{"formula": "C6H8CoO4", "sg": "P2/c", "xc": "r²SCAN+rVV10", "Pugh's ductility index (B/G)": 2.81, "vl [km s⁻¹]": 3.94, "shear sound velocity [km s⁻¹]": 1.94, "average speed of sound [km s⁻¹]": 2.17, "Debye temperature (ΘD) [K]": 311, "minimum lattice thermal conductivity κ_min [W m-1 K-1]": 1.0}